{"formula": "cubic K3SbS3", "sg": "P2_13", "xc": "r2SCAN+rVV10", "net magnetic moment [μB per atom]": 0.00}
{"formula": "D022-TiGa3", "sg": "I4/mmm", "case": "(112) surface", "xc": "RPBE", "adsorption energy of O by RPBE [eV]": -0.69, "adsorption energy of CO by RPBE [eV]": -1.26, "adsorption energy of O less that of CO by RPBE [eV]": 0.57}
{"formula": "monoclinic YSb15O24", "sg": "Pm", "xc": "G0W0 with spin-orbit coupling", "theoretical band gap [eV]": 4.00}
{"formula": "trigonal MgLiKTe2", "sg": "P3m1", "xc": "r²SCAN", "formation energy [eV per atom]": -1.22}
{"formula": "HgGa4As4S", "sg": "R3m", "case": "(11-23) surface", "xc": "r²SCAN", "surface energy [J/m²]": 0.68}
{"formula": "monoclinic NiCd7Ag16Si8O32", "sg": "C2", "xc": "r²SCAN", "volume [Å³ per atom]": 13.1}
{"formula": "hexagonal Sc3SiN2", "sg": "P6_3/mmc", "case": "(10-10) surface", "xc": "r2SCAN+rVV10", "work function [eV]": 2.93}
{"formula": "triclinic CaAs2P", "sg": "P-1", "case": "(10-1) surface", "xc": "r²SCAN", "work function [eV]": 4.62}
{"formula": "tetragonal Al2Pt2La", "sg": "I4/mmm", "case": "(105) surface", "xc": "r²SCAN", "work function [eV]": 3.34}
{"formula": "monoclinic Nb4Zr", "sg": "C2/m", "case": "neutral vacancy on the Nb sublattice (VNb)", "xc": "r²SCAN", "change of the net moment by a vacancy [μB]": 0.00}
{"formula": "tetragonal Nb4ScC4", "sg": "I4/m", "xc": "r²SCAN", "shear modulus [GPa]": 158, "Young's modulus [GPa]": 384}
{"formula": "monoclinic Ti5O", "sg": "C2/c", "case": "(310) surface", "xc": "r²SCAN", "surface energy [J/m²]": 2.27}